Calculated properties

According to GW (G₀W₀@LDA), gallium nitride [P63/mmc] (lattice parameters set to AlN values) has a calculated band gap E_g of 3.46 eV. As measured, unstrained GaN (2H, P63mc) has a band gap of 3.4 eV. According to r²SCAN, Nb4VC2N3 [P-6m2] (uniaxial strain ε = -2.25% along [11-20]) has a calculated band gap E_g of 0.00 eV. At the HSE06@PBE level, CdZnW2O8 [P2] shows a calculated band gap E_g of 4.72 eV. According to GW (G₀W₀@LDA), alpha-NaOH [Cmcm] has a calculated band gap E_g of 5.79 eV.